Calculated properties

We ran r2SCAN meta-GGA on a (11-20)-oriented surface of rhombohedral Sc4Ru2ZnGa (space group R-3m, #166) (9.1 Å film) and found that its work function φ is 3.8 eV. When a slab model of the (100) surface of Sc4GeS3 (about 8 Å thick) is calculated with HSE12 (remark: doubtful: this k-mesh is coarse for a metal), the work function φ is 3.0 eV. We ran r2SCAN meta-GGA on a (100)-oriented surface of tetragonal Mn2CrGeN (space group I4/mcm, #140) (10.3 Å film) (remark: doubtful) and found that its work function φ is 3.5 eV. We ran DFT (PBEsol) on a (100)-oriented surface of orthorhombic Y3IrO (space group Cmcm, #63) (7.3 Å film) and found that its work function φ is 3.1 eV. When a (100) film of CaFeC (about 12 Å thick (on the ordered crystal's own axes), with Sr for the outermost Ca) is calculated with DFT (PBEsol), the work function φ is 3.0 eV. When a (10-10)-oriented surface of hexagonal Pd3Ni3Ge2Si (space group P-62m, #189) (21.5 Å film) is calculated with r2SCAN+rVV10, the work function φ is 4.7 eV. When the (001) surface of VNiGe (space group Pnma) (7.0 Å film) is calculated with HSE06 hybrid DFT, the work function φ is 4.5 eV. When a (311)-oriented surface of L12 PdCu3 (space group Pm-3m, #221) (4.4 Å film) is calculated with r2SCAN meta-GGA, the work function φ is 4.7 eV. When a (010)-oriented surface of orthorhombic SrCaAuAl (space group Amm2, #38) (8.7 Å film) is calculated with GAM, the work function φ is 2.8 eV. When a (110)-oriented surface of tetragonal Ti2Rh (space group I4/mmm, #139) (10.7 Å film) is calculated with r2SCAN+D3(BJ)-ATM, the work function φ is 4.2 eV. We ran DFT (PBEsol) on a (010)-oriented surface of monoclinic ordered MoSi0.5Ge1.5 (space group Cm, #8) (4.9 Å film) and found that its work function φ is 4.7 eV. When the (100) surface of Ca3Pd2 (space group P4/mbm) (15.4 Å film) is calculated with HSE06 hybrid DFT, the work function φ is 3.0 eV. We ran HISS on a (001)-oriented surface of orthorhombic Y6Rh5Ga (space group Immm, #71) (14.5 Å film) and found that its work function φ is 3.4 eV. When a (010)-oriented surface of orthorhombic Zr2IrPtSi2 (space group Pmn2_1, #31) (13.1 Å film) is calculated with HSEsol, the work function φ is 5.0 eV. When a 2D sheet of monoclinic TaW4S8Se2 (space group Cm, #8) (2 layers) is calculated with r2SCAN+D3(BJ), the work function φ is 5.7 eV. When a (100)-oriented surface of tetragonal CuAl2AsSe2 (space group I-4m2, #119) (9.9 Å film) is calculated with PBEsol+D3(BJ), the work function φ is 4.5 eV. When a (001)-oriented surface of tetragonal YCo4Sn6 (space group I-42m, #121) (13.9 Å film) is calculated with r2SCAN+rVV10, the work function φ is 4.8 eV. When a (110)-oriented surface of tetragonal TaPdZn2 (space group P4/mmm, #123) (8.1 Å film) is calculated with optB86b-vdW, the work function φ is 4.7 eV. When a (10-10)-oriented surface of rhombohedral Sc4PtNi2Au (space group R-3m, #166) (3.9 Å film) is calculated with DFT (PBEsol), the work function φ is 3.2 eV. When a (100)-oriented surface of monoclinic La2AlSi (space group P2_1/m, #11) (5.8 Å film) is calculated with DFT (PBEsol), the work function φ is 3.4 eV. We ran r2SCAN meta-GGA on a (100)-oriented surface of tetragonal La2Ni4P3 (space group I-4m2, #119) (7.9 Å film) and found that its work function φ is 3.7 eV. We ran HSE06 hybrid DFT on a (100)-oriented surface of tetragonal BaGa3Al (space group I4mm, #107) (11.4 Å film) and found that its work function φ is 3.5 eV. We ran HSE06 hybrid DFT on a (100)-oriented surface of tetragonal Sc3SiN (space group P4/mbm, #127) (9.1 Å film) and found that its work function φ is 2.4 eV. When the (001) surface of Sr3Au2Sn2 (space group C2/m) (22.7 Å film) is calculated with r2SCAN+D3(BJ)-ATM, the work function φ is 3.3 eV. When a (001)-oriented surface of orthorhombic BaAuGa2 (space group Cmcm, #63) (10.8 Å film) is calculated with DFT (PBEsol), the work function φ is 3.5 eV. When the (010) surface of HfCoSi (space group Pnma) (9.5 Å film) is calculated with vdW-DF-C09, the work function φ is 4.3 eV. When the (010) surface of SrRh2Bi2 (space group P21/m) (9.5 Å film) is calculated with WC (remark: doubtful: the cells may differ in a second way, such as a distortion that only some of them made, so their differences needn't come from the stated change), the work function φ is 3.8 eV. We ran HISS+SOC on a (010)-oriented surface of orthorhombic ScPtGa (space group Pnma, #62) (8.7 Å film) and found that its work function φ is 4.5 eV. Experiment gives CoS (P63/mmc) a work function of 4.21 eV (powder, UPS). We ran HISS on the (10-10) surface of NiAs-type CoS (space group P63/mmc) (11.4 Å film) and found that its work function φ is 5.3 eV. We ran r2SCAN meta-GGA on a (10-11)-oriented surface of hexagonal YCr6Ge6 (space group P6/mmm, #191) (11.6 Å film) and found that its work function φ is 4.6 eV. When a slab model of the (100) surface of TiNb2Ga2 (about 14 Å thick (on the ordered crystal's own axes), with Ge for the outermost Ga) is calculated with r2SCAN meta-GGA (remark: doubtful), the work function φ is 4.1 eV. We ran r2SCAN meta-GGA on a (010)-oriented surface of orthorhombic IrRh2In3 (space group Cmmm, #65) (13.1 Å film) and found that its work function φ is 4.7 eV.